Calculated properties

formula, space group, system, functional, remark, result
bare hexagonal La2O3(0001) surface, -, "surface O atom (bonded to 3 La, and to C of the adsorbate; 0.4 Å above the adsorbate-free surface's top heavy atom) beside intact adsorbed acetylacetone (enol), adsorbate coverage of 0.83 per nm²", r2SCAN on r2SCAN+rVV10 geometries, "at best metastable, as a reacted form is lower; a little less sure, as it converged slowly", q_Bader(O) with the core hole (hole charge included) -0.77 e
diamond cubic Si, Fd-3m, "C on Si's site next to Zn on Si's site, in its lowest form at each charge", DD-r2SCAN, -, "relaxation volume ΔV_rel of the -2 charge state, Fermi energy at the valence band edge -22.7 Å3; defect relaxation volume in charge state -2 at E_F = E_CBM -17.3 Å3; slope of defect formation energy vs. (001) biaxial tensile strain, charge state -2, Fermi level at VBM 178 meV/%; strain derivative of the defect formation energy for uniaxial stress along [110] (tensile strain positive), charge state -2, E_F at the VBM, minimum over defect orientations 75 meV/%; upper limit over orientations of the formation energy vs. tensile strain slope, uniaxial stress along [110], charge -2, Fermi energy at the valence band edge 91 meV/%"
amorphous In-Ga-Zn oxide (In:Ga:Zn = 3:1:1), -, "O atom (bonded to 2 In and 1 Zn; 3.83 Å from the defect) at interstitial H (charge -1; as a hydroxyl; nearest metals Zn at 2.4 Å, In at 2.6 Å, Ga at 2.6 Å, In at 2.7 Å and In at 2.9 Å)", r²SCAN, "not checked against measurements; a learned potential made the glass; metals trap two of the electrons, and in HSE06 such forms are almost never as stable as charge +1; includes a lasting rearrangement of the glass; without the cell's charged background, about 0.2 eV higher per unit of positive charge; with the core hole its sign may differ", initial-state O 1s core-level shift (CLS) from the mean O binding energy in the defect-free film -0.46 eV; defect-induced initial-state shift in the O 1s binding energy of the same atom -0.78 eV
surface reaction Cp(ads) → CHCHCHCHCH(ads) on Rh(100), -, -, optB88-vdW//rev-vdW-DF2, not checked against measurements, "surface reaction energy ΔE, each adsorbate in its own cell 0.61 eV"
zinc-blende BP, F-43m, iridium replacing boron, HSE06, -, no-phonon line energy for electron trapping by the defect in charge state +1 1.15 eV
non-crystalline Al2O3 layer over a non-crystalline SiO2 underlayer, -, O atom (bonded to 3 Al at 1.78 to 1.80 Å; 2.3 Å from the defect's centre; 2.8 Å into the amorphous Al2O3 from the interface) at an O vacancy (charge +1; spin moment 1 μB; 2.6 Å into the amorphous Al2O3 from the interface) in a stack, r2SCAN ΔSCF on HSE06 geometries, atoms' shifts narrowly missed their lab check; one small model of the interface; the mean of any spin-split line; not converged with the cell's size, oxygen 1s binding energy minus its average over the interior of the amorphous Al2O3 lacking the defect 1.32 eV
gas-phase ligand-exchange reaction WH3Cl3 + BH3 → WH4Cl2 + BH2Cl, -, -, collision-limit rate theory on ωB97M-V//ωB97X-D3(BJ), "not checked against measurements; no saddle was found, and the real rate may be far lower; the path was sought to a higher form of the product, so it may be slower", "log10 per-collision reaction probability (upper bound, 100 °C, high-pressure limit) -0.1; log10 per-collision reaction probability (upper bound, 200 °C, high-pressure limit) -0.1; log10 per-collision reaction probability (upper bound, 300 °C, high-pressure limit) -0.1; log10 per-collision reaction probability (upper bound, 400 °C, high-pressure limit) -0.1"
otherwise bare InAs(110), -, "reaction H* + H* → H2(g) (recombinative desorption) at two top atoms that face each other across a trough (In-H and As-H), A = 1.57 nm² per surface cell", r2SCAN+rVV10, -, zero-point correction to the activation barrier -0.09 eV; zero-point vibrational contribution to the energy of reaction to the separated products -0.09 eV
CH3O adlayer on the Al-terminated Ni2Al3 (10-11) facet, -, in-plane cell area 1.21 nm², rev-vdW-DF2, "the surface itself rearranges; at best metastable in rev-vdW-DF2; the program warned about an electronic state; may be far too high, as forms that rebuild the surface were set aside", "electron work function at a surface coverage of 12.4 nm⁻² 2.15 eV; q_Bader per adsorbate (average, 12.4 nm⁻²) -0.92 e"
bare diamond(100) with an (2×1) reconstruction of symmetric dimers, -, "B atom (in BCl2; bonded to 2 Cl, and to C of the surface) of reacted BCl3 (split into BCl2 (on C) and Cl (on C)), adsorbate coverage of 0.99 per nm²", r2SCAN ΔSCF on r2SCAN+rVV10 geometries, not checked against measurements; other products may be lower, initial-state contribution to the B 1s core-level shift relative to B bonded to 3 Cl in gas-phase BCl3 -0.57 eV
polar orthorhombic (Pca21) HfO2 with Ho on 6.25% of the cation sites and compensating vacancies on 1.56% of the O sites, -, "stress-free, one quasi-random Hf30Ho2O63 cell, uniform polarization reversal with the polar and spacer layers swapping roles", r²SCAN, not checked against measurements; another path to the same state is lower, ferroelectric switching barrier 69.6 meV per formula unit
ScAl, Pm-3m, "vacancy-assisted beryllium migration, substitutional on the Sc site, paired with V_Sc", optB86b-vdW on r2SCAN geometries, "the same calculation in r2SCAN missed its lab check; the whole cell distorts, so it may depend on the cell's size; may not be converged with the cell's size; an upper bound", activation energy for diffusion with a frozen-in vacancy concentration 1.35 eV
amorphous indium zinc oxide with an atomic In:Zn ratio of 1:2, -, "Zn atom (bonded to 3 O; to 4 O without the defect; 2.71 Å from the defect) at an O vacancy (charge 0; the missing O was bonded to 1 In and 3 Zn; nearest metals Zn at 1.7 Å, In at 2.4 Å, Zn at 2.4 Å, Zn at 2.7 Å and Zn at 3.0 Å)", r²SCAN, such values missed their lab check; a learned potential made the glass, ⁶⁷Zn quadrupolar coupling constant C_Q 54.4 MHz; EFG asymmetry parameter η 0.15
zinc-blende BN, -, "interstitial titanium, uncharged", r²SCAN, -, Ti–B interatomic distance (3 closest B neighbours) 1.90 Å; radial force constant k_r between Ti and each of its 3 nearest B neighbours 19.6 eV/Å²; interatomic distance r(Ti–B) to the 4th closest B atom 1.92 Å; spring constant along the line from titanium to the 4th closest boron atom 25.3 eV/Å²; Ti–N interatomic distance (3 closest N neighbours) 1.93 Å; radial force constant k_r between Ti and each of its 3 nearest N neighbours 16.5 eV/Å²
amorphous gallium zinc oxide with an atomic Ga:Zn ratio of 1:1, -, "Ga atom (bonded to 4 O; 3.84 Å from the defect) at an O vacancy (charge +2; the missing O was bonded to 1 Ga and 3 Zn; nearest metals Ga at 2.2 Å, Zn at 2.7 Å, Zn at 2.8 Å, Zn at 2.8 Å and Zn at 3.1 Å)", r²SCAN, "not checked against measurements; a learned potential made the glass; includes a lasting rearrangement of the glass; without the cell's charged background, about 0.2 eV higher per unit of positive charge; with the core hole its sign may differ", initial-state Ga 1s core-level shift (CLS) from the mean Ga binding energy in the defect-free film 0.19 eV; defect-induced initial-state shift in the Ga 1s binding energy of the same atom 0.20 eV
the transition state of the gas-phase protolysis MoO(OH)3Cl + H2O → MoO(OH)4 + HCl, -, singlet path, ωB97X-D3(BJ), -, imaginary-mode wavenumber (magnitude) 248 cm-1; Hirshfeld fragment charge (first reactant) 0.06 e
α-cristobalite SiO2(101) with 4.9 single silanols per nm², -, "band of the torsion of OH bonded to Si (mixed with the Si-O stretch of OH bonded to Hf and Si; one mode per cell) at the reacting site after the step O-HfCl2(OH)* + H2O → O-HfCl(OH)2* + HCl (earlier: HfCl4 binds at O-H and loses Cl as HCl, then H2O replaces the grafted group's Cl with OH, releasing HCl), 1.6 nm² cell", rev-vdW-DF2, not checked against measurements; the product may have lower forms, "integrated IR absorption intensity per cell, polarised along the surface normal 19 km/mol"
"EI channel yielding a rearranged dimethylacetamidinate ion Me-amd⁺ and neutral Ge(OH) from gas-phase Ge(OH)(Me-amd), with 2 electrons outgoing", -, "Me-amd: N,N'-dimethylacetamidinato", CCSD(T)//ωB97X-D3(BJ), not checked against measurements, 0 K thermochemical threshold energy 11.95 eV
amorphous gallium zinc oxide with an atomic Ga:Zn ratio of 1:2, -, "O atom (bonded to 1 Ga and 2 Zn; 3.51 Å from the defect) at an O vacancy holding one H (charge -1; as H on metal; the missing O was bonded to 1 Ga and 2 Zn; nearest metals Zn at 1.4 Å, Ga at 1.6 Å, Zn at 2.3 Å, Zn at 3.2 Å and Zn at 3.3 Å)", LAK on r2SCAN geometries, "such values missed their lab check; a learned potential made the glass; metals trap two of the electrons, and in HSE06 such forms are almost never as stable as charge +1", NQCC C_Q for ¹⁷O 3.17 MHz
F-decorated V_O near the interface of SiO2 on the polar faces of 4H-polytype SiC, -, "5.0 Å from interface 1 on the amorphous SiO2 side, Si-face (0001) 4H-SiC/SiO2 interface", r²SCAN, one site in one model; not checked against measurements, binding energy (positive if bound) relative to interstitial F 3.2 Å into the amorphous SiO2 (Fermi level at the VBM of 4H-SiC) 5.51 eV; binding energy (positive if bound) relative to interstitial F 3.2 Å into the amorphous SiO2 (Fermi level at mid-gap of 4H-SiC) 2.90 eV; binding energy (positive if bound) relative to interstitial F 3.2 Å into the amorphous SiO2 (Fermi level at the CBM of 4H-SiC) 1.04 eV
amorphous gallium zinc oxide with an atomic Ga:Zn ratio of 2:1, -, "O atom (neighbours Ga at 1.86 Å (which has 4 O), Ga at 1.87 Å (4 O), Ga at 1.88 Å (4 O); 3.59 Å from the defect) at an O vacancy holding one H (charge +1; as H on metal; the missing O was bonded to 2 Ga and 1 Zn; nearest metals Zn at 1.7 Å, Ga at 1.8 Å, Ga at 3.1 Å, Ga at 3.3 Å and Ga at 3.3 Å)", r²SCAN, such values missed their lab check; a learned potential made the glass, NQCC C_Q for ¹⁷O 5.63 MHz; EFG asymmetry parameter η 0.16
surface step Ir(chd)* + O* → Ir(cyclo[CH2CHCHCHCHCH])* + OH* on the Ir(100) surface, -, "chd: 1,3-cyclohexadiene", rev-vdW-DF2, this method missed its lab check, activation energy relative to the separately adsorbed reactants 0.85 eV
reaction Ti(N(CH3)2)2Cl2* → Ti(CH3NCH2)(N(CH3)2)Cl2* + H* on Si/Ti-terminated C54-TiSi2(131) (axes a < b < c), -, -, harmonic transition-state theory on r2SCAN+rVV10//rev-vdW-DF2, "the same calculation in rev-vdW-DF2 missed its lab check on barriers; the barrier may be too low, as DFT didn't follow the whole path; it probably has a faster way to split", "decadic logarithm of the forward rate coefficient in s⁻¹ at 200 °C 3.3; decadic logarithm of the forward rate coefficient in s⁻¹ at 300 °C 5.2; decadic logarithm of the forward rate coefficient in s⁻¹ at 400 °C 6.5; log10 of the reverse rate constant in s⁻¹ at 300 °C, per site at unit coverages 3.6; log10 of the probability of reaction per surface impingement from the gas at 300 °C 0.0"
GaAl7N8, Cm, "calcium replacing gallium, ordered phase of the alloy", r²SCAN, -, Bader charge of the Ca atom in charge state -1 1.41 e